DFT results

Crystal & Symmetry & Method & Spontaneous weak-ferromagnetic magnetisation μ_0M [mT] \\
\hline
orthorhombic ClF2Mo & Imma, orthorhombic & r²SCAN & 14.0 \\
orthorhombic FeO4Os & P21212, orthorhombic & r2SCAN+U & 0 \\
CrF3 & R-3c & r2SCAN+U & 60.3 \\
orthorhombic O3PbTc & Imma, orthorhombic & GGA-PBEsol & 6.2 \\
double perovskite O6OsSr2Y & - & r²SCAN & 5.4 \\
orthorhombic FeO4P & Cmcm, orthorhombic & r2SCAN+U & 8.9 \\
perovskite CrLuO3 & - & r2SCAN+U & 23.7 \\